Relaxed structures from a DFT study of these cases:
- an O vacancy with added N near the interface of amorphous Hf0.5Zr0.5O2 on amorphous SiO2
- an O vacancy near the interface of amorphous Hf0.5Zr0.5O2 on amorphous SiO2

They can include metastable forms and reference structures, such as a clean host or a free molecule. Learned potentials proposed many of the starting structures, and made any amorphous part.

A periodic cell (Hf20NO149Si35Zr20, charge +2, net moment 1 μB), relaxed in r2SCAN:
225
Lattice="11 0 0 0 11 0 0 0 24.4819" pbc="T T T"
O 7.021 3.649 0.128
Hf 8.008 7.34 0.091
Si 7.989 2.327 0.181
Zr 3.229 10.717 0.249
O 0.688 8.613 0.451
O 1.153 3.265 0.556
O 7.029 1.202 0.94
Hf 4.302 7.575 0.894
O 9.31 2.756 1.062
Zr 10.603 4.67 1.125
Hf 10.752 10.221 1.249
O 1.524 0.215 1.346
O 8.694 5.755 1.321
O 6.224 7.999 1.251
O 9.014 8.659 1.442
Zr 7.275 10.048 1.516
O 3.947 0.828 1.883
O 3.353 9.211 1.946
O 9.098 0.135 2.043
Zr 2.224 2.12 2.055
O 4.209 3.288 2.425
O 0.554 5.985 2.36
O 3.393 6.669 2.471
Hf 5.68 1.889 2.634
O 7.393 2.931 2.943
O 0.264 1.705 3.041
Hf 7.816 4.921 2.972
O 0.23 9.083 2.988
O 5.829 10.765 2.952
Hf 9.29 1.913 3.107
O 9.777 4.158 3.203
Hf 1.688 7.646 3.283
O 1.766 3.671 3.395
O 7.601 9.204 3.396
O 5.888 5.429 3.458
Zr 9.376 8.286 3.531
Zr 3.717 10.453 3.549
Zr 3.868 4.951 3.575
O 2.633 1.091 4.013
O 8.261 6.598 4.085
Zr 0.311 5.065 4.375
O 8.275 0.63 4.451
O 5.461 1.651 4.629
O 10.945 7.164 4.626
O 2.808 8.746 4.564
O 2.19 6.025 4.652
Zr 6.717 10.194 4.917
Hf 1.133 2.103 4.971
O 9.981 2.442 5.264
O 3.863 3.854 5.335
O 7.492 4.374 5.287
O 4.689 10.227 5.323
Zr 6.591 6.257 5.438
O 0.311 0.234 5.521
O 6.188 8.235 5.46
O 9.227 8.995 5.52
O 4.528 6.288 5.607
O 1.254 3.931 5.855
O 10.076 5.296 6.051
Zr 9.295 0.447 6.176
Hf 4.455 2.151 6.245
Hf 4.211 8.332 6.155
Zr 8.861 3.731 6.518
Zr 9.934 7.343 6.504
Hf 2.788 5.209 6.579
O 2.357 1.56 6.684
O 7.414 10.659 6.811
O 7.965 6.58 7.055
Zr 1.257 10.58 7.141
O 0.459 8.49 7.22
O 8.432 1.895 7.293
O 2.851 9.438 7.343
O 5.93 2.873 7.484
O 4.769 0.681 7.711
O 3.369 6.916 7.693
O 1.126 5.822 7.784
O 3.433 3.787 7.959
O 5.141 8.808 7.962
O 10.407 10.917 7.953
Zr 6.798 0.99 8.312
O 0.367 3.045 8.329
O 5.732 5.706 8.446
O 8.946 4.278 8.552
Hf 1.68 7.683 8.65
Zr 2.138 2.367 8.798
O 2.133 0.332 8.94
Hf 4.015 10.29 8.98
Hf 7.788 6.042 9.06
O 9.796 6.741 9.087
Zr 10.97 4.77 9.216
Hf 5.266 3.812 9.26
Hf 4.924 7.385 9.344
O 8.565 1.013 9.74
O 3.188 8.532 9.745
O 6.068 10.509 9.656
O 6.949 7.704 9.752
O 0.464 9.053 9.863
Zr 10.26 10.838 9.942
O 6.315 2.219 10
O 3.824 2.355 10.046
O 7.008 4.568 10.273
O 1.057 6.433 10.272
Hf 8.216 2.925 10.522
O 1.477 3.894 10.634
O 3.729 6.115 10.632
O 0.263 1.229 10.859
N 4.008 4.797 10.914
Zr 10.402 7.646 10.892
O 9.131 9.332 10.852
O 9.947 3.934 10.962
Zr 7.085 9.429 11.017
O 5.134 8.443 11.281
O 3.902 10.726 11.343
O 8.759 6.592 11.631
Hf 4.192 1.639 11.809
Hf 2.134 5.561 11.926
Hf 0.285 2.828 12.011
Si 4.177 9.346 12.217
O 7.256 10.932 12.263
O 8.239 2.362 12.403
O 2.44 2.1 12.593
O 0.576 7.036 12.577
O 2.837 8.762 12.889
O 5.699 1.919 12.996
O 7.16 8.149 12.958
Si 7.212 1.309 13.106
Si 8.275 6.944 13.123
O 0.919 4.398 13.345
O 3.244 6.109 13.472
O 5.14 9.737 13.492
O 0.239 1.873 13.8
O 9.489 7.696 13.903
O 2.024 10.912 13.946
Si 1.771 1.479 13.998
O 7.683 5.761 14.034
Si 0.062 7.383 14.098
Si 6.17 8.686 14.196
Si 2.216 9.37 14.285
O 7.606 0.998 14.637
O 5.371 7.361 14.62
O 0.791 8.712 14.599
O 9.599 4.174 14.687
Si 4.264 6.147 14.708
Si 0.176 4.571 14.836
O 4.958 4.677 14.817
O 2.664 2.132 15.139
O 0.322 6.167 15.102
O 7.16 9.434 15.224
Si 8.259 4.878 15.287
O 3.176 9.199 15.551
O 7.143 3.846 15.847
Si 7.787 10.865 15.763
Si 5.536 3.871 16.113
O 3.549 6.387 16.148
O 0.717 3.843 16.153
O 4.946 2.369 16.299
O 9.334 10.847 16.265
O 8.685 5.868 16.499
Si 3.42 1.9 16.554
O 3.222 0.381 17.012
O 0.401 1.329 17
Si 3.45 9.796 17.032
O 6.97 0.224 17.102
Si 0.974 2.821 17.39
O 4.987 9.607 17.389
Si 10.068 0.554 17.538
O 5.009 4.639 17.453
O 2.578 2.785 17.616
Si 4.319 6.11 17.553
O 5.583 7.089 17.744
Si 8.94 5.752 18.096
O 2.575 9 18.116
Si 6.247 10.238 18.141
O 9.184 1.687 18.31
O 8.845 4.212 18.532
O 10.321 6.472 18.517
O 7.138 8.964 18.605
O 3.274 6.45 18.736
O 10.372 10.448 18.679
O 0.252 3.257 18.768
Si 6.597 7.472 18.933
O 7.822 6.474 18.963
Si 9.687 2.995 19.134
Si 2.67 7.871 19.279
O 5.901 0.089 19.463
O 1.21 7.633 19.834
Si 10.686 7.177 19.93
Si 9.834 10.115 20.178
O 9.824 8.506 20.302
O 5.924 7.295 20.386
O 3.598 8.421 20.506
O 8.353 10.69 20.479
Si 6.903 0.363 20.7
O 9.486 2.84 20.739
O 7.046 1.952 20.896
O 10.472 6.104 21.14
O 10.827 10.84 21.249
Si 4.673 7.55 21.36
Si 8.187 2.759 21.705
O 3.912 6.207 21.84
O 6.201 10.765 22.023
O 7.648 4.228 22.099
O 1.009 7.484 22.626
O 5.306 8.356 22.637
Si 0.352 0.291 22.698
O 0.92 1.83 22.696
Si 10.644 6.548 22.692
O 2.521 4.073 22.884
O 5.114 4.142 22.898
Si 3.805 5.09 23.022
O 1.658 10.25 23.04
O 8.443 1.986 23.133
O 9.384 7.396 23.201
Si 6.071 9.682 23.178
Si 6.615 4.566 23.306
Si 1.888 2.77 23.613
Si 1.539 8.636 23.586
O 6.725 6.103 23.708
O 10.809 5.338 23.772
O 7.481 9.344 23.917
O 10.364 10.987 23.915
O 3.109 8.595 24
O 3 1.768 24.261
O 3.838 5.894 24.423
O 5.215 10.273 24.442

A periodic cell (Hf20NO149Si35Zr20, charge +1), relaxed in r2SCAN:
225
Lattice="11 0 0 0 11 0 0 0 24.4819" pbc="T T T"
O 7.014 3.64 0.106
Hf 8.002 7.337 0.109
Si 7.981 2.321 0.18
Zr 3.232 10.712 0.267
O 0.682 8.612 0.465
O 1.141 3.264 0.555
O 7.026 1.198 0.941
Hf 4.29 7.566 0.912
O 9.295 2.751 1.068
Zr 10.583 4.66 1.139
O 6.213 7.99 1.249
O 1.515 0.207 1.342
O 8.667 5.751 1.343
Hf 10.745 10.215 1.274
O 9.006 8.654 1.456
Zr 7.272 10.05 1.532
O 3.943 0.819 1.893
O 3.365 9.219 1.951
O 9.082 0.125 2.054
Zr 2.212 2.11 2.059
O 4.194 3.28 2.413
O 0.532 5.973 2.359
O 3.37 6.675 2.476
Hf 5.66 1.883 2.671
O 0.236 1.693 3.028
O 7.371 2.931 2.955
Hf 7.794 4.925 3.01
O 0.216 9.077 3.005
O 5.829 10.764 2.968
Hf 9.266 1.909 3.122
O 9.759 4.148 3.207
Hf 1.677 7.642 3.317
O 1.749 3.662 3.375
O 7.58 9.18 3.402
O 5.866 5.43 3.482
Zr 3.847 4.934 3.567
Zr 9.362 8.274 3.56
Zr 3.711 10.445 3.57
O 2.585 1.061 3.988
O 8.246 6.589 4.12
Zr 0.3 5.048 4.375
O 8.245 0.618 4.455
O 5.38 1.653 4.646
O 2.179 6.013 4.644
O 10.937 7.149 4.635
O 2.789 8.746 4.584
Zr 6.713 10.166 4.938
Hf 1.102 2.075 4.969
O 9.957 2.424 5.255
O 3.864 3.873 5.309
O 7.473 4.362 5.31
O 4.691 10.187 5.327
O 0.277 0.214 5.511
Zr 6.571 6.238 5.497
O 6.204 8.218 5.51
O 9.207 8.979 5.532
O 4.506 6.309 5.655
O 1.248 3.911 5.828
O 10.054 5.272 6.035
Zr 9.272 0.436 6.186
Hf 4.227 8.333 6.22
Hf 4.413 2.179 6.306
Zr 8.851 3.716 6.543
Zr 9.933 7.305 6.529
Hf 2.769 5.21 6.582
O 2.328 1.523 6.658
O 7.391 10.66 6.829
O 7.969 6.58 7.076
Zr 1.235 10.553 7.131
O 0.434 8.499 7.209
O 8.414 1.884 7.294
O 2.818 9.39 7.377
O 5.913 2.842 7.527
O 4.748 0.631 7.679
O 1.073 5.857 7.711
O 3.376 6.854 7.787
O 3.394 3.727 7.866
O 10.385 10.914 7.946
O 5.114 8.802 8.015
O 0.297 3.063 8.227
Zr 6.759 1.004 8.321
O 5.737 5.717 8.445
O 8.903 4.275 8.553
Hf 1.68 7.693 8.633
Zr 2.065 2.347 8.79
O 2.077 0.309 8.919
Hf 4.004 10.299 9.025
Hf 7.769 6.042 9.098
O 9.809 6.72 9.077
Zr 10.953 4.749 9.187
Hf 5.192 3.855 9.307
Hf 4.886 7.353 9.443
O 6.073 10.536 9.643
O 8.524 1.024 9.74
O 6.925 7.701 9.79
O 3.166 8.536 9.78
O 0.457 9.046 9.843
O 3.779 2.25 9.889
Zr 10.237 10.829 9.934
O 6.221 2.226 10.128
O 1.143 6.393 10.231
O 6.99 4.575 10.293
Hf 8.17 2.928 10.547
O 1.409 3.799 10.528
N 3.918 4.595 10.824
O 9.143 9.31 10.845
O 0.231 1.215 10.85
O 9.909 3.942 10.944
O 4.122 6.085 10.944
Zr 10.433 7.629 10.879
Zr 7.093 9.453 10.998
O 5.134 8.588 11.28
O 3.963 10.877 11.389
O 8.761 6.588 11.605
Hf 4.297 1.853 11.74
Hf 2.293 5.494 11.813
Hf 0.257 2.837 11.984
Si 4.212 9.492 12.25
O 7.305 10.924 12.273
O 8.281 2.351 12.424
O 2.491 2.142 12.546
O 0.6 7.072 12.518
O 7.16 8.152 12.944
O 2.881 8.839 12.881
O 5.747 1.9 13.048
Si 7.253 1.292 13.127
Si 8.286 6.955 13.097
O 0.929 4.404 13.276
O 3.194 6.088 13.499
O 5.177 9.787 13.547
O 0.286 1.891 13.776
Si 1.831 1.524 13.945
O 9.51 7.705 13.863
O 7.698 5.782 14.027
Si 0.093 7.397 14.034
O 2.051 10.953 13.976
Si 6.182 8.682 14.194
Si 2.228 9.403 14.273
O 9.62 4.189 14.646
O 5.36 7.366 14.602
O 0.804 8.731 14.557
O 7.668 0.965 14.652
Si 4.249 6.151 14.691
Si 0.205 4.586 14.768
O 4.968 4.689 14.812
O 0.344 6.179 15.044
O 2.707 2.183 15.104
O 7.193 9.394 15.239
Si 8.286 4.888 15.262
O 3.165 9.2 15.558
O 7.165 3.86 15.829
Si 7.819 10.826 15.771
O 0.728 3.859 16.105
Si 5.558 3.887 16.101
O 3.555 6.392 16.147
O 4.97 2.385 16.308
O 9.362 10.806 16.29
Si 3.435 1.924 16.524
O 8.72 5.859 16.489
O 3.225 0.404 16.983
O 0.409 1.345 16.979
Si 3.447 9.816 17.023
O 6.995 0.206 17.102
Si 0.979 2.844 17.345
O 5.039 4.658 17.447
O 4.982 9.629 17.396
Si 10.093 0.557 17.536
Si 4.33 6.121 17.541
O 2.581 2.805 17.586
O 5.587 7.11 17.738
Si 8.952 5.752 18.088
O 2.577 9.026 18.123
Si 6.247 10.246 18.145
O 9.198 1.689 18.3
O 8.836 4.217 18.541
O 10.334 6.463 18.525
O 7.124 8.973 18.636
O 0.253 3.283 18.726
O 3.284 6.463 18.727
O 10.418 10.472 18.695
O 7.834 6.49 18.942
Si 6.596 7.471 18.936
Si 9.698 3.001 19.12
Si 2.678 7.883 19.271
O 5.911 0.113 19.461
O 1.222 7.634 19.836
Si 10.697 7.178 19.933
Si 9.854 10.123 20.179
O 9.836 8.512 20.291
O 5.922 7.257 20.384
O 3.612 8.427 20.497
O 8.371 10.7 20.463
Si 6.921 0.37 20.695
O 9.508 2.839 20.728
O 7.066 1.959 20.895
O 10.472 6.114 21.149
O 10.833 10.834 21.268
Si 4.675 7.547 21.357
Si 8.212 2.762 21.702
O 3.895 6.218 21.849
O 6.229 10.763 22.017
O 7.668 4.231 22.088
O 1.002 7.485 22.64
O 5.313 8.365 22.621
Si 0.354 0.286 22.719
O 0.921 1.824 22.703
Si 10.633 6.552 22.706
O 2.526 4.067 22.89
O 5.124 4.152 22.866
Si 3.809 5.088 23.023
O 8.457 1.988 23.131
O 1.659 10.244 23.053
O 9.375 7.404 23.209
Si 6.077 9.685 23.177
Si 6.624 4.567 23.29
Si 1.887 2.768 23.623
Si 1.536 8.633 23.603
O 6.734 6.103 23.694
O 10.788 5.337 23.78
O 7.478 9.342 23.929
O 10.362 10.981 23.932
O 3.107 8.582 24.01
O 2.998 1.766 24.271
O 3.853 5.879 24.43
O 5.211 10.284 24.426

A periodic cell (Hf20NO149Si35Zr20, charge -1), relaxed in r2SCAN:
225
Lattice="11 0 0 0 11 0 0 0 24.4819" pbc="T T T"
O 7.052 3.671 0.081
Si 8.026 2.357 0.193
Hf 8.027 7.343 0.151
Zr 3.268 10.726 0.277
O 0.761 8.621 0.465
O 1.191 3.272 0.559
O 7.062 1.222 0.905
Hf 4.314 7.572 0.959
O 9.338 2.787 1.081
Zr 10.612 4.67 1.169
O 1.534 0.233 1.316
O 6.24 7.981 1.26
Hf 10.781 10.215 1.263
O 8.699 5.76 1.365
O 9.053 8.682 1.438
Zr 7.319 10.095 1.525
O 3.952 0.843 1.897
O 3.405 9.241 1.924
O 9.133 0.164 2.009
Zr 2.23 2.131 2.104
O 4.203 3.295 2.433
O 0.573 5.965 2.364
O 3.384 6.696 2.511
Hf 5.68 1.91 2.69
O 7.411 2.933 2.932
O 5.856 10.802 2.92
O 0.244 9.092 2.996
O 0.291 1.692 3.062
Hf 9.325 1.927 3.142
Hf 7.822 4.92 3.064
O 9.802 4.161 3.225
O 1.793 3.692 3.407
Hf 1.669 7.631 3.354
O 7.627 9.226 3.375
O 5.883 5.428 3.471
Zr 9.387 8.276 3.548
Zr 3.844 4.942 3.618
Zr 3.693 10.462 3.568
O 2.59 1.075 3.986
O 8.258 6.631 4.103
O 8.292 0.627 4.412
Zr 0.333 5.042 4.429
O 5.436 1.707 4.646
O 10.931 7.134 4.614
O 2.749 8.798 4.573
O 2.188 6.029 4.683
Zr 6.701 10.214 4.897
Hf 1.168 2.052 5.075
O 10.036 2.429 5.229
O 7.577 4.413 5.272
O 4.699 10.242 5.259
O 3.931 3.925 5.354
O 6.172 8.262 5.409
Zr 6.545 6.297 5.455
O 9.3 9.002 5.485
O 0.364 0.22 5.708
O 4.529 6.342 5.655
O 1.305 3.94 5.865
O 10.123 5.316 6.146
Zr 9.297 0.368 6.163
Hf 4.191 8.427 6.242
Hf 4.533 2.244 6.378
Zr 8.906 3.676 6.555
Zr 9.881 7.317 6.569
O 2.504 1.7 6.661
Hf 2.824 5.231 6.66
O 7.375 10.663 6.75
O 7.893 6.659 7.032
O 8.479 1.833 7.243
Zr 1.009 10.115 7.248
O 0.603 8.086 7.283
O 2.953 9.85 7.292
O 3.188 7.087 7.546
O 4.966 0.625 7.563
O 6.05 2.914 7.577
O 9.943 10.332 7.831
O 3.518 3.747 7.968
O 5.165 8.764 7.969
O 0.071 3.002 8.091
O 1.293 5.526 8.053
Zr 6.851 1.006 8.303
O 8.784 4.274 8.489
O 5.648 5.776 8.462
Zr 1.907 2.312 8.595
O 1.094 0.416 8.784
Hf 7.69 6.034 9.003
O 9.709 6.641 9.027
Hf 1.758 7.366 9.034
Hf 4.076 10.466 9.026
Zr 10.8 4.649 9.21
Hf 5.186 3.92 9.35
Hf 4.855 7.458 9.446
O 3.464 1.396 9.59
O 3.168 8.743 9.648
O 6.109 10.473 9.645
O 8.508 1.094 9.737
O 0.455 8.886 9.78
Zr 10.22 10.768 9.828
O 6.92 7.631 9.894
O 6.073 2.168 10.1
O 3.318 6.263 10.105
O 6.981 4.577 10.285
O 1.39 3.556 10.359
O 0.802 6.155 10.52
Hf 8.025 2.865 10.695
O 9.059 9.304 10.748
O 9.844 3.735 10.935
Zr 10.326 7.605 10.933
N 4.065 3.827 11.061
Zr 7.057 9.408 11.068
O 10.896 0.945 11.21
O 5.072 8.388 11.383
O 3.95 10.701 11.366
Hf 4.184 1.845 11.531
Hf 2.596 5.103 11.565
Hf 0.28 2.693 11.949
O 8.824 6.592 11.899
Si 4.158 9.399 12.285
O 7.288 10.911 12.304
O 2.351 1.921 12.456
O 7.913 2.426 12.574
O 0.331 7.716 12.621
O 5.445 1.675 13.04
O 2.854 8.8 13.04
O 0.977 4.377 13.104
O 7.196 8.199 13.073
Si 6.986 1.23 13.18
O 3.408 5.972 13.189
Si 8.301 7.005 13.348
O 5.161 9.759 13.549
Si 1.788 1.468 13.938
O 0.274 1.975 13.856
O 1.873 10.9 14.143
O 7.623 5.809 14.194
Si 0.012 7.541 14.18
O 9.4 7.718 14.312
Si 6.127 8.679 14.252
O 9.609 4.177 14.43
Si 2.218 9.377 14.425
Si 4.279 6.066 14.522
Si 0.212 4.558 14.56
O 5.331 7.326 14.575
O 7.407 0.938 14.718
O 5.02 4.628 14.741
O 0.396 6.136 14.846
O 0.875 8.662 14.946
O 2.752 2.175 15.011
Si 8.334 4.786 15.236
O 7.034 9.387 15.398
O 3.29 9.28 15.635
O 7.19 3.797 15.852
O 3.472 6.301 15.935
Si 7.656 10.846 15.854
O 0.669 3.872 15.959
Si 5.574 3.89 16.074
O 9.217 10.882 16.326
O 4.936 2.421 16.359
Si 3.385 1.982 16.478
O 8.962 5.59 16.492
O 3.111 0.493 17.016
O 0.318 1.403 16.952
Si 3.354 9.915 17.111
O 6.874 0.256 17.204
Si 0.9 2.919 17.232
O 5.053 4.762 17.363
Si 4.238 6.177 17.359
Si 10.015 0.619 17.537
O 2.502 2.901 17.485
O 5.416 7.266 17.587
O 4.805 9.771 17.727
Si 8.937 5.716 18.089
O 2.392 9.084 18.11
O 9.159 1.757 18.343
Si 6.161 10.34 18.303
O 3.162 6.498 18.529
O 0.184 3.409 18.608
O 10.264 6.481 18.587
O 7.705 6.56 18.596
O 7.008 9.023 18.718
O 10.375 10.525 18.682
O 8.732 4.28 18.786
Si 6.463 7.501 18.793
Si 9.693 3.058 19.158
Si 2.61 7.889 19.19
O 5.928 0.225 19.619
O 1.209 7.591 19.863
Si 10.672 7.192 19.974
O 5.849 7.112 20.239
Si 9.88 10.165 20.187
O 9.848 8.555 20.305
O 3.612 8.398 20.377
O 8.408 10.745 20.516
Si 6.996 0.474 20.794
O 9.648 2.853 20.776
O 7.185 2.062 20.918
O 10.444 6.139 21.192
O 10.908 10.859 21.24
Si 4.682 7.552 21.263
Si 8.34 2.833 21.741
O 3.898 6.272 21.869
O 7.786 4.302 22.111
O 6.337 10.933 22.153
O 5.389 8.477 22.407
O 1.034 7.486 22.643
Si 0.418 0.285 22.709
O 0.977 1.828 22.711
Si 10.656 6.569 22.747
O 5.191 4.207 22.805
O 2.588 4.078 22.898
Si 3.861 5.117 23.026
O 1.721 10.239 23.035
O 8.558 2.042 23.155
Si 6.118 9.715 23.16
Si 6.684 4.613 23.272
O 9.417 7.434 23.259
Si 1.945 2.775 23.636
Si 1.604 8.627 23.599
O 6.764 6.151 23.667
O 10.821 5.343 23.796
O 7.496 9.325 23.924
O 10.408 10.953 23.895
O 3.179 8.558 23.981
O 3.064 1.768 24.244
O 3.917 5.878 24.445
O 5.232 10.251 24.418

A periodic cell (Hf20NO149Si35Zr20, net moment 1 μB), relaxed in r2SCAN:
225
Lattice="11 0 0 0 11 0 0 0 24.4819" pbc="T T T"
O 7.045 3.673 0.083
Hf 8.021 7.348 0.135
Si 8.022 2.362 0.185
Zr 3.259 10.723 0.268
O 0.757 8.619 0.466
O 1.179 3.278 0.564
O 7.059 1.229 0.909
Hf 4.313 7.572 0.95
O 9.332 2.792 1.078
Zr 10.608 4.678 1.164
O 1.533 0.228 1.334
O 6.236 7.987 1.259
Hf 10.777 10.213 1.257
O 8.694 5.77 1.366
O 9.05 8.683 1.437
Zr 7.316 10.092 1.519
O 3.953 0.844 1.891
O 3.396 9.236 1.927
O 9.13 0.167 2.013
Zr 2.23 2.131 2.09
O 4.203 3.301 2.43
O 0.572 5.968 2.376
O 3.387 6.693 2.513
Hf 5.684 1.911 2.656
O 7.407 2.944 2.933
O 5.859 10.804 2.916
Hf 7.819 4.93 3.05
O 0.241 9.088 2.998
O 0.287 1.707 3.064
Hf 9.32 1.934 3.129
O 9.795 4.17 3.228
Hf 1.674 7.635 3.345
O 1.795 3.687 3.425
O 7.627 9.223 3.378
O 5.881 5.437 3.479
Zr 9.386 8.275 3.538
Zr 3.845 4.945 3.612
Zr 3.696 10.466 3.555
O 2.603 1.086 3.989
O 8.26 6.627 4.116
O 8.29 0.637 4.414
Zr 0.328 5.048 4.429
O 5.448 1.705 4.626
O 10.929 7.136 4.625
O 2.748 8.8 4.579
O 2.187 6.031 4.688
Zr 6.71 10.218 4.89
Hf 1.17 2.076 5.05
O 10.027 2.448 5.239
O 4.708 10.244 5.247
O 7.554 4.411 5.285
O 3.935 3.934 5.37
O 6.183 8.267 5.427
Zr 6.543 6.299 5.452
O 9.306 9.007 5.487
O 0.36 0.243 5.678
O 4.524 6.354 5.658
O 1.3 3.946 5.882
Zr 9.301 0.399 6.156
O 10.121 5.314 6.16
Hf 4.196 8.432 6.226
Hf 4.533 2.225 6.324
Zr 8.888 3.693 6.55
Zr 9.882 7.325 6.555
O 2.513 1.708 6.653
Hf 2.82 5.245 6.655
O 7.389 10.665 6.758
O 7.9 6.649 7.045
Zr 1.025 10.127 7.192
O 8.47 1.85 7.251
O 0.602 8.105 7.29
O 2.966 9.857 7.252
O 4.971 0.636 7.552
O 6.04 2.92 7.562
O 3.209 7.09 7.576
O 9.982 10.377 7.829
O 3.503 3.772 7.994
O 5.155 8.794 7.971
O 1.287 5.545 8.058
O 0.09 2.981 8.152
Zr 6.859 0.984 8.302
O 8.782 4.266 8.518
O 5.645 5.768 8.451
Zr 1.926 2.303 8.583
O 1.188 0.375 8.772
Hf 7.697 6.049 9.015
Hf 1.745 7.385 9.032
Hf 4.051 10.475 8.986
O 9.713 6.643 9.051
Hf 5.226 3.89 9.248
Zr 10.807 4.658 9.21
Hf 4.832 7.465 9.424
O 3.519 1.454 9.605
O 3.148 8.769 9.63
O 8.514 1.087 9.739
O 6.079 10.492 9.658
O 0.444 8.885 9.815
Zr 10.252 10.755 9.819
O 6.899 7.648 9.871
O 6.088 2.188 10.108
O 3.29 6.311 10.161
O 6.944 4.577 10.281
O 1.477 3.593 10.401
O 0.791 6.156 10.529
Hf 8.06 2.877 10.661
O 9.055 9.314 10.753
O 9.888 3.741 10.935
Zr 10.302 7.609 10.95
N 3.984 3.837 11.048
Zr 7.045 9.411 11.062
O 10.96 0.973 11.15
O 5.051 8.396 11.363
O 3.908 10.7 11.39
Hf 4.199 1.763 11.555
Hf 2.466 5.221 11.616
O 8.778 6.582 11.857
Hf 0.317 2.693 11.954
Si 4.137 9.38 12.29
O 7.285 10.908 12.302
O 2.384 1.927 12.476
O 7.967 2.419 12.54
O 0.352 7.605 12.625
O 5.494 1.712 13.017
O 7.175 8.19 13.049
O 2.838 8.771 13.041
O 0.955 4.408 13.127
Si 7.037 1.241 13.17
O 3.42 5.955 13.203
Si 8.27 6.985 13.318
O 5.146 9.755 13.541
O 0.29 1.973 13.846
Si 1.803 1.461 13.953
O 1.888 10.89 14.118
O 7.604 5.785 14.16
Si 10.996 7.516 14.186
Si 6.124 8.682 14.243
O 9.383 7.699 14.264
Si 2.201 9.365 14.424
O 9.601 4.186 14.479
Si 4.29 6.063 14.549
Si 0.2 4.563 14.604
O 5.332 7.328 14.571
O 7.44 0.951 14.707
O 5.021 4.62 14.755
O 0.384 6.138 14.908
O 0.834 8.678 14.916
O 2.761 2.16 15.028
Si 8.311 4.806 15.252
O 7.046 9.396 15.367
O 3.261 9.257 15.638
Si 7.668 10.848 15.845
O 7.187 3.797 15.863
O 0.682 3.852 15.975
O 3.49 6.305 15.958
Si 5.574 3.877 16.092
O 9.225 10.869 16.324
O 4.949 2.401 16.356
Si 3.4 1.964 16.496
O 8.884 5.672 16.493
O 3.139 0.472 17.021
O 0.332 1.38 16.952
Si 3.359 9.891 17.116
O 6.862 0.249 17.181
Si 0.913 2.893 17.25
O 5.037 4.731 17.381
Si 4.266 6.169 17.382
Si 10.027 0.597 17.538
O 2.516 2.879 17.501
O 5.488 7.214 17.58
O 4.822 9.716 17.701
Si 8.935 5.72 18.097
O 2.393 9.085 18.126
O 9.167 1.731 18.342
Si 6.168 10.316 18.28
O 0.198 3.377 18.625
O 3.206 6.521 18.553
O 10.285 6.459 18.575
O 8.747 4.251 18.721
O 7.741 6.543 18.722
O 7.04 9.013 18.686
O 10.383 10.502 18.681
Si 6.493 7.494 18.813
Si 9.696 3.04 19.148
Si 2.615 7.896 19.212
O 5.926 0.195 19.6
O 1.214 7.569 19.864
Si 10.675 7.176 19.966
O 5.833 7.153 20.248
Si 9.878 10.147 20.184
O 9.852 8.537 20.301
O 3.591 8.421 20.412
O 8.405 10.727 20.511
Si 6.99 0.455 20.777
O 9.628 2.858 20.767
O 7.174 2.044 20.905
O 10.442 6.126 21.189
O 10.898 10.85 21.243
Si 4.667 7.565 21.28
Si 8.32 2.826 21.729
O 3.891 6.274 21.872
O 7.762 4.293 22.102
O 6.324 10.92 22.139
O 5.377 8.467 22.442
O 1.028 7.489 22.64
Si 0.408 0.287 22.706
O 0.965 1.831 22.712
Si 10.652 6.57 22.738
O 5.175 4.204 22.815
O 2.573 4.082 22.901
Si 3.848 5.119 23.026
O 1.713 10.243 23.042
O 8.545 2.041 23.148
O 9.411 7.436 23.249
Si 6.11 9.719 23.163
Si 6.671 4.61 23.269
Si 1.93 2.78 23.635
Si 1.597 8.628 23.596
O 6.758 6.147 23.67
O 10.815 5.351 23.8
O 7.492 9.335 23.927
O 10.403 10.959 23.9
O 3.171 8.565 23.983
O 3.044 1.774 24.26
O 3.906 5.88 24.447
O 5.228 10.264 24.423
